Calculated properties

CsCoUSe3 [P21/m] by r2SCAN+rVV10 -> Co spin moment magnitude (with SOC) 2.06 μ_B, U spin moment magnitude (with SOC) 2.05 μ_B
NbCoAu [I4mm] by r2SCAN -> Co spin moment magnitude (with SOC) 1.37 μ_B
PtPd3Fe4 [Pmma, No. 51] by r2SCAN -> Fe spin moment magnitude (with SOC) 3.26 μ_B, Pd spin moment magnitude (with SOC) 0.36 μ_B, Pt spin moment magnitude (with SOC) 0.41 μ_B, net spin moment μ_S from a spin-orbit calculation 13.97 μB per formula unit
MnY2Te4 [Fd-3m, No. 227] by r2SCAN+rVV10 -> Mn spin moment magnitude (with SOC) 4.40 μ_B
FeCaTl2F6 [I4/mmm, No. 139] by r2SCAN+U -> Fe spin moment magnitude (with SOC) 3.46 μ_B, net spin moment μ_S from a spin-orbit calculation 4.00 μB per formula unit
U2PdKS4 [Cmcm, No. 63] by r2SCAN -> U spin moment magnitude (with SOC) 2.12 μ_B, net spin moment μ_S from a spin-orbit calculation 4.77 μB per formula unit
In4PtCe [Cmcm, No. 63] by r2SCAN -> Ce spin moment magnitude (with SOC) 1.04 μ_B
OsNiPbO6 [P312, No. 149] by r2SCAN+U -> Ni spin moment magnitude (with SOC) 1.62 μ_B, net spin moment μ_S from a spin-orbit calculation 1.99 μB per formula unit
ReRb2O2F4 [Cmc21, No. 36] by r2SCAN -> Re spin moment magnitude (with SOC) 0.33 μ_B
VTi3Te8 [R-3m, No. 166] by r2SCAN+rVV10 -> V spin moment magnitude (with SOC) 1.78 μ_B, net spin moment μ_S from a spin-orbit calculation 1.64 μB per formula unit
SnCrIn2Cl6 [P-1, No. 2] by r2SCAN+U+rVV10 -> Cr spin moment magnitude (with SOC) 3.43 μ_B
Pd2YbSi [Pnma, No. 62] by r2SCAN -> Yb spin moment magnitude (with SOC) 0.24 μ_B, net spin moment μ_S from a spin-orbit calculation 0.25 μB per formula unit